DFT (PBE) run on cubic CaZrO3 [Pm-3m] finished: electron effective mass = 0.53 m_e
DFT (PBEsol) run on HfSi3C4 [R3m] finished: electron effective mass = 0.70 m_e
DFT (r2SCAN) run on YInGa2O6 [No. 146] finished: electron effective mass = 0.30 m_e
DFT (r2SCAN) run on InBN2 [No. 160], at 2.5 GPa finished: electron effective mass = 0.20 m_e
r²SCAN+D3(BJ) run on WMo3S2Se6 [No. 8] (remark: doubtful) finished: electron effective mass = 0.60 m_e
DFT (PBEsol) run on Ga2AlPAs2 [No. 156], +1.5% equibiaxial strain in (11-20), other strain components zero finished: electron effective mass = 0.06 m_e
DFT (PBEsol) run on TaNbO5 [No. 31], (001)-plane biaxial strain: +3% finished: electron effective mass = 0.70 m_e
DFT (PBEsol) run on In2SiGeO7 [No. 8], +1.6% uniaxial strain parallel to [001] finished: electron effective mass = 0.29 m_e
DFT (PBEsol) run on Cu2InAlO4 [No. 187], at 2 GPa (remark: doubtful: the differences between the cells may be largely numerical noise or rounding) finished: electron effective mass = 0.63 m_e
WC run on defect chalcopyrite HgGa2Se4, -3% equibiaxial strain in (110), other strain components zero finished: electron effective mass = 0.11 m_e
DFT (PBE) run on Ga3AlAs4 [No. 6], shear strain of +4.5% between the [001] and [100] directions finished: electron effective mass = 0.04 m_e
DFT-LDA run on Mg2CdZn2O5 [No. 160] finished: electron effective mass = 0.21 m_e
GFN1-xTB (tight binding) run on BN [No. 187] (remark: doubtful) finished: electron effective mass = 1.53 m_e
r²SCAN+D3(BJ) run on Sb4SeTe5 [No. 8] finished: electron effective mass = 0.13 m_e
vdW-DF-cx run on WO3 [Pm-3m], -4.5% uniaxial strain along [001], other dimensions held (remark: doubtful) finished: electron effective mass = 0.22 m_e [observed: unstrained WO3 (P21/c): electron mass 0.9 m_e (298 K, approximate value)]
DFT-LDA run on WMo3Se3Te5 [No. 156], shear strain of +2.25% between the [1-100] and [0001] directions finished: electron effective mass = 0.47 m_e
DFT (PBEsol) run on InGaO3 [R-3], +2.4% biaxial strain in the (0001) plane, other dimensions held finished: electron effective mass = 0.15 m_e
DFT (PBEsol) run on InBAlN3 [P3m1] finished: electron effective mass = 0.21 m_e
MS2 run on GeTiO3 [No. 148], (0001)-plane biaxial strain: -1% finished: electron effective mass = 1.46 m_e
DFT (PBE) run on YScO3 [No. 194] finished: electron effective mass = 0.92 m_e
PBEsol+D3 run on SnSiC2 [No. 156], P3m1 configuration, 38% heteroatomic pairs finished: electron effective mass = 0.38 m_e
DFT (r2SCAN) run on 2H-WSe2 [P63/mmc], +1.5% shear strain between [1-100] and [0001] (remark: doubtful) finished: electron effective mass = 0.45 m_e
LDA (VWN) run on Al3PAs2 [No. 156] finished: electron effective mass = 0.32 m_e
DFT-LDA run on Ba2BiTaS6 [Fm-3m] finished: electron effective mass = 0.58 m_e